Calculated properties

Compound & Space group & Case & Theory & Remark & Result \\
\hline
POBr$_{3}$ & No. 31 & on the lattice of POCl3 & HSE06+D3 & - & effective mass of electrons 1.31 m_0 \\
ordered Ba$_{0.5}$Sr$_{0.5}$SeO$_4$ & P$\bar{3}$m1, no. 164 & - & DFT (r2SCAN) & doubtful & directionally averaged hole effective mass (harmonic mean) 3.070 m_0 \\